Calculated properties

Task: estimate the DFT-LDA result for TaZn5 (space group P-62m) (keeping the TaAu5 lattice).
Answer: density of states within about 0.2 eV of the Fermi energy 0.806 states/eV per atom

Task: estimate the PET-OMat-S (machine-learned potential) result for Mg2Rh3In (space group Cmmm) (uniaxially strained by -1.5% along [100]).
Answer: volume 15.7 Å³ per atom

Q: What does PET-OMAD-S (machine-learned potential) give for ZnHgTe2 (space group P3m1)?
A: The volume is 31.2 Å³ per atom.

Task: estimate the r2SCAN meta-GGA result for RhIn (space group P6_3/mmc).
Answer: calculated density 9.505 g cm⁻³, ⟨d_NN⟩ 2.670 Å, lattice parameter along the a axis 3.739 Å, c-axis length 6.284 Å and mean distance between the rhodium site and the 8 closest atoms 2.788 Å

Q: What does PET-OMAD-S (machine-learned potential) give for NbRuMo2 (space group P4/mmm)?
A: The volume is 15.4 Å³ per atom.

Task: estimate the DFT (PBEsol) result for RaAg2Cl6 (space group Immm).
Answer: volume 26.3 Å³ per atom

Task: estimate the DFT (PBEsol) result for YO2 (space group C2/m).
Answer: calculated bandgap 3.77 eV

Task: estimate the HSE12s+SOC result for TiAuIn2 (space group P4/mmm) (uniaxially strained by -1.2% along [001]).
Answer: calculated bandgap 0.00 eV

Task: estimate the PBEsol+DMFT result for Nb (space group Fddd).
Answer: largest persistent d-electron local moment in the paramagnet 0.096 Bohr magnetons, largest unscreened (instantaneous) d-shell local moment 1.739 Bohr magnetons and quasiparticle mass enhancement 1/Z 1.114

Task: estimate the HSE06 hybrid DFT result for inverse perovskite Sc3InN (uniaxially strained by -3.6% along [110]) (remark: without LO-TO splitting).
Answer: top zone-centre optical mode 519 cm⁻¹

Task: estimate the MACE-MPA-0 (machine-learned potential) result for Li2Lu2STe3 (space group C2) (remark: without LO-TO splitting).
Answer: top zone-centre optical mode 294 cm⁻¹

Task: estimate the r2SCAN meta-GGA result for TiMo2NbC2 (space group Pm).
Answer: electron-phonon coupling parameter 0.372 and electron mean free path at 300 K 6.741 nm